DFT results

compound & symmetry & case & functional & remark & result \\
\hline
Au2Ag & I4/mmm & neutral O interstitial defect (O_i), periodic cell with 27 atoms & hybrid DFT (HSE06) & doubtful & density of states N(E) averaged over approximately EF ± 0.4 eV 0.188 states/eV per atom \\
LaSc2O4 & I41/amd & Lu incorporated on the Sc sublattice (LuSc), sublattice concentration 1/8 & hybrid DFT (HSE06) & doubtful: the cells may differ in a second way, such as a distortion that only some of them made, so their differences needn't come from the stated change & density of states N(E) averaged over approximately EF ± 0.4 eV 0.208 states/eV per atom \\
V2Ir3Pt3 & P-6m2 & - & MS1 & doubtful: the cells may be in different spin or electronic states, so their differences needn't come from the stated change & density of states N(E) averaged over approximately EF ± 0.4 eV 0.810 states/eV per atom \\
Zr4NS & I41md & - & DFT-PBEsol & - & density of states N(E) averaged over approximately EF ± 0.4 eV 0.518 states/eV per atom \\
CuAl3 & P-3m1 & - & BEEF-vdW & - & density of states N(E) averaged over approximately EF ± 0.4 eV 0.359 states/eV per atom \\
Cu9Al2Ge & P4/mmm & In incorporated on the Ge sublattice (InGe), sublattice concentration 1/4 & vdW-DF2 & - & density of states N(E) averaged over approximately EF ± 0.4 eV 0.330 states/eV per atom \\
Pt3Pd4Au & C2/m & - & OFR2 & - & density of states N(E) averaged over approximately EF ± 0.4 eV 1.511 states/eV per atom \\
ScTi2Ru3 & P4/mmm & Au incorporated on the Ru sublattice (AuRu) (next to 6 Ru and 8 Ti), sublattice concentration 1/12 & hybrid DFT (HSE06) & doubtful & density of states N(E) averaged over approximately EF ± 0.4 eV 0.203 states/eV per atom \\
Ti2GaN & P63/mmc & Mn substituting for Ti, 1 in 16 & v2-sregTM & - & density of states N(E) averaged over approximately EF ± 0.4 eV 0.441 states/eV per atom; spin polarization around the Fermi energy 2.20 %; net μ_spin per cell 3.391 μB; maximum site-projected spin moment 3.202 μB \\
Ti2V2CN3 & R-3m & B incorporated on the N sublattice (B_N) (next to 6 V), sublattice concentration 1/12 & MS-B86bl & - & density of states N(E) averaged over approximately EF ± 0.4 eV 0.480 states/eV per atom \\
InNiSn & F-43m & - & DFT-PBEsol & - & density of states N(E) averaged over approximately EF ± 0.4 eV 0.380 states/eV per atom \\
YSc2N3 & P-3m1 & neutral N vacancy (next to 6 Sc), 24-atom cell & DFT-PBEsol & - & density of states N(E) averaged over approximately EF ± 0.4 eV 0.180 states/eV per atom \\
Zr3HfTi2Ge2P & Amm2 & - & optB86b-vdW & - & density of states N(E) averaged over approximately EF ± 0.4 eV 0.492 states/eV per atom \\
Mg2Pd3Si & R-3m & neutral missing Si atom (VSi), periodic cell with 24 atoms & hybrid DFT (HSE06) & - & density of states N(E) averaged over approximately EF ± 0.4 eV 0.263 states/eV per atom \\
Ca3Mg7Ag4 & C2/m & neutral missing Ca atom (VCa) (14-fold site), periodic cell with 42 atoms & DFT-PBEsol & - & density of states N(E) averaged over approximately EF ± 0.4 eV 0.525 states/eV per atom \\
Co2HfSi2 & I4/mmm & - & DFT (LDA) & - & density of states N(E) averaged over approximately EF ± 0.4 eV 0.568 states/eV per atom \\
Ce4Rh12Si & Im-3m & - & rev-vdW-DF2 & - & density of states N(E) averaged over approximately EF ± 0.4 eV 1.276 states/eV per atom \\
Ni5CuGe2 & Pbam & neutral Cu vacancy, 32-atom cell & DFT-PBEsol & - & density of states N(E) averaged over approximately EF ± 0.4 eV 0.501 states/eV per atom \\
Sr3V2O5H2 & Immm & N incorporated on the O sublattice (N_O) (site 1 of 3), N doping level: 5% & DFT (r2SCAN) & not the ground state & density of states N(E) averaged over approximately EF ± 0.4 eV 0.163 states/eV per atom; spin polarization around the Fermi energy 98.84 %; net μ_spin per cell 15 μB; maximum site-projected spin moment 1.459 μB \\
Ba3Mg2Al7 & R-3m & Si incorporated on the Al sublattice (SiAl) (6-fold site), sublattice concentration 1/28 & DFT (r2SCAN) & - & density of states N(E) averaged over approximately EF ± 0.4 eV 0.423 states/eV per atom \\
YPd5Al2 & Fmmm & Ga incorporated on the Al sublattice (GaAl), sublattice concentration 1/8 & DFT-PBEsol & doubtful & density of states N(E) averaged over approximately EF ± 0.4 eV 0.262 states/eV per atom \\
YCo2B2C & I4/mmm & - & DFT-PBEsol & - & density of states N(E) averaged over approximately EF ± 0.4 eV 0.799 states/eV per atom \\
Be2Ag4SiGeTe8 & Amm2 & - & DFT (LDA) & - & density of states N(E) averaged over approximately EF ± 0.4 eV 0.261 states/eV per atom \\
SrRuGe3 & I4mm & - & r²SCAN+SOC & - & density of states N(E) averaged over approximately EF ± 0.4 eV 0.520 states/eV per atom \\